Simulation summary

We ran GGA-PBE on Cd4SSeTe2 in No. 6 and found that its E_f is -0.5 eV atom⁻¹.
We ran LDA on Mg4SnSiO8 in P3m1 (+1% uniaxial strain along [0001]) and found that its me* is 0.42 m₀.
We ran PET-OMat-S (machine-learned potential) on Ta2IrAl in No. 47 and found that its B0 is 205 GPa.
When Cu (copper) is calculated with GGA-PBEsol (remark: doubtful), the vL (polycrystal) is 5.237 km s⁻¹, the isotropic aggregate VS is 2.570 km s⁻¹ and the elastic-constant Debye temperature TD is 383.7 K. In experiments on it, the longitudinal speed of sound is 4700 m/s (mean value), the transverse speed of sound is 2325 m/s (fcc) and the Debye temperature is 340 K (approximate value).
When HfGe2SiO8 in No. 5 is calculated with GGA-PBE, the V/N is 18 Å3/atom.
When SmLa in P4/mmm is calculated with GGA-PBEsol, the V/N is 33 Å3/atom.
We ran GGA-PBE on FeGe2 (iron digermanide) in No. 69 (+2% equibiaxial strain in (110)) and found that its magnetic moment per atom is 0.0 Bohr magnetons per atom.
We ran PET-OMat-S (machine-learned potential) on Mg2ZnCdO4 in P-4m2 (-1% uniaxial strain along [110]) and found that its E(ε) − E(0) is 0.215 meV per atom and its uniaxial normal stress (compression negative) is -0.541 GPa.
We ran GGA-PBE on IrGa3 in P42/mnm and found that its V/N is 18 Å3/atom.
When TiCoSi in No. 189 is calculated with r²SCAN (remark: doubtful: it includes the strain energy of another functional's geometry), the E_f is -0.7 eV atom⁻¹.
We ran MS2 on a two-dimensional crystal of Bi5SbSeTe8 (+1% in-plane biaxial strain) and found that its mh* (harmonic average over directions) is 0.595 m₀, its E(ε) − E(0) is 1.422 meV per atom and its mean in-plane stress (σxx + σyy)/2 (negative in compression) is 0.717 N/m.
When CdZnTiSe4 in No. 82 is calculated with PET-OMAD-S (machine-learned potential), the E_f is -0.7 eV atom⁻¹.